{"compound": "CH3C(CH2)O on Cu(111)", "method": "rev-vdW-DF2", "adsorbate net charge from Bader charge analysis [e]": -0.50, "Δφ on adsorption at 0.9 nm² per adsorbate [eV]": -0.70, "largest harmonic frequency of the adsorbed species [cm-1]": 3095}
{"compound": "substitutional Mg at a top-layer Si site of the Si-terminated IrSi(011) surface", "system": "lattice constants ordered b < a < c", "method": "BEEF-vdW on rescaled rev-vdW-DF2 geometries", "remark": "the same calculation in rev-vdW-DF2 missed its lab check on pure metals", "ΔE_sub (Mg from Mg(s), Si to Si(s)) [eV]": 0.33}